First-principles data

compound	space group	system	method	remark	result
Ta<sub>3</sub>IrIn<sub>3</sub>Bi<sub>8</sub>AsO<sub>28</sub>	P1, No. 1	(01-1)-oriented surface	DFT (r2SCAN)	may be polar	γ<sub>surf</sub> 0.83 J/m2
Sc2TeSe2	Immm	-	r2SCANh	-	ΔH<sub>f</sub> -1.82 eV per atom
Zn<sub>4</sub>VZr	P6<sub>3</sub>mc, No. 186	-	DFT (r2SCAN)	-	mass density 7.32 g/cc; E<sub>hull</sub> (compound itself excluded from the hull) -22 meV per atom; atomisation energy per atom 2.98 eV per atom; N(E<sub>F</sub>) 0.34 per eV per atom
InAuZr	F-43m, No. 216	-	the RPA on the rivals' mixture (on r2SCAN's orbitals)	-	E<sub>RPA</sub>(compound) − E<sub>RPA</sub>(competing phases) -21 meV per atom
Au<sub>2</sub>Ba<sub>2</sub>Ge	Cmcm, No. 63	-	DFT (r2SCAN)	-	mass density 7.99 g/cc; E<sub>hull</sub> (compound itself excluded from the hull) 62 meV per atom; atomisation energy per atom 3.67 eV per atom; N(E<sub>F</sub>) 0.53 per eV per atom
Ni<sub>2</sub>BaB<sub>2</sub>	I4/mmm, No. 139	-	DFT-PBEsol	-	mass density 6.26 g/cc; E<sub>hull</sub> (compound itself excluded from the hull) 148 meV per atom; N(E<sub>F</sub>) 0.66 per eV per atom
Ir<sub>11</sub>Nd<sub>2</sub>La<sub>2</sub>	P-3m1, No. 164	-	DFT (r2SCAN)	-	average volume per atom 18.6 Å3/atom
RhHf<sub>3</sub>B<sub>4</sub>	Pmmm, No. 47	-	DFT (r2SCAN)	-	magnetization M 0.00 μB per atom
AlIn<sub>4</sub>Rh<sub>5</sub>	P2/m, No. 10	(001)-oriented surface	DFT (r2SCAN)	-	r2SCAN molecular adsorption energy of H<sub>2</sub> -0.33 eV
Nd<sub>11</sub>As<sub>12</sub>Se<sub>11</sub>	Pm, No. 6	-	r2SCAN+rVV10	-	particle elongation (Gibbs–Wulff construction) 1.02; flatness of the equilibrium crystal shape 1.53; largest {hkl} Wulff area fraction 41 %; weighted surface energy of the Wulff shape 0.77 J/m2; formation energy of a 5 nm nanoparticle -1.465 eV per atom
Ga2SbS2	P-3	-	r2SCAN+D4	-	average volume per atom 24.7 Å3/atom
Zr<sub>7</sub>Ba<sub>6</sub>CsO<sub>21</sub>	R-3, No. 148	neutral oxygen vacancy (V<sub>O</sub>)	DFT-PBEsol	-	change in net spin moment caused by a single vacancy 0.00 μB
Au<sub>2</sub>Mo<sub>2</sub>Nb	I4/mmm, No. 139	(001)-oriented surface	r2SCAN+rVV10	-	WF 4.92 eV
YAl3Te6	P-31c	(3-1-21) surface	r2SCAN+rVV10	-	ionization energy 5.77 eV
HgRuFe<sub>2</sub>	P4<sub>2</sub>/mcm, No. 132	-	DFT (r2SCAN)	-	ΔH<sub>f</sub> 0.29 eV per atom
YNaCs<sub>2</sub>I<sub>6</sub>	P2<sub>1</sub>/c, No. 14	-	r2SCAN+U, at the ground state's structure	-	estimated depth of the Ce³⁺ 5d level below the conduction band edge 0.97 eV
TaNaTeO<sub>6</sub>	P312, No. 149	-	derived from HSE06, and from the study of self-trapping (r2SCAN, with the carrier's self-interaction removed), with any spin-orbit correction	-	theoretical E<sub>g</sub> (incl. any SOC shift) − small electron polaron level depth 2.61 eV
InAu<sub>3</sub>CuPd<sub>5</sub>	C2/m, No. 12	-	DFT (r2SCAN)	-	B<sub>0</sub> 162 GPa
CsRu2Si2	I4/mmm	-	DFT (r2SCAN)	-	magnetization M 0.00 μB per atom
Al<sub>8</sub>InZn<sub>6</sub>Sb<sub>9</sub>Te<sub>6</sub>	C2, No. 5	-	r2SCAN+rVV10	-	magnetization M 0.00 μB per atom
cobalt(II) iodate	P3, No. 143	-	r2SCAN+U	the magnetic order is undecided	magnetization M 0.00 μB per atom
Li<sub>2</sub>H<sub>3</sub>IO<sub>6</sub>	P6<sub>3</sub>, No. 173	(11-20)-oriented surface	r2SCAN+rVV10	-	γ<sub>surf</sub> 0.63 J/m2
Ga<sub>3</sub>Ni<sub>2</sub>Li	P4/mmm, No. 123	-	DFT (r2SCAN)	-	average volume per atom 12.5 Å3/atom
W<sub>31</sub>N<sub>48</sub>	P-31m, No. 162	-	DFT (r2SCAN)	the magnetic order is undecided	magnetization M 0.01 μB per atom